{"compound": "Ge(111) with a monolayer of H (one on each outermost Ge atom)", "system": "etch step (*Ge)3GeH + H2O(g) + H2O(g) → (*Ge)3Ge(OH) + H2(g) + H2O(g) (H2O replacing H, with a second H2O as the proton's relay), supercell cross-section 1.25 nm²", "method": "r2SCAN+rVV10", "length of the new Ge-O bond in the product [Å]": 1.81}
{"compound": "amorphous HfO2 with 6.7 OH per nm²", "system": "reaction O-H* + GeH4 → O-GeH3* + H2, 1.19 nm² cell", "method": "r2SCAN+rVV10", "remark": "one patch of a glass that a learned potential made", "length of the new Ge-O bond in the product [Å]": 1.82}
{"compound": "OH-terminated amorphous SiO2 (4.1 OH nm⁻²)", "system": "reaction O-H* + Ge2H6 → O-GeH3* + GeH4, simulation cell cross-section 1.45 nm²", "method": "r2SCAN+rVV10", "remark": "one patch of a glass that a learned potential made; the slab has a lower form", "length of the new Ge-O bond in the product [Å]": 1.79}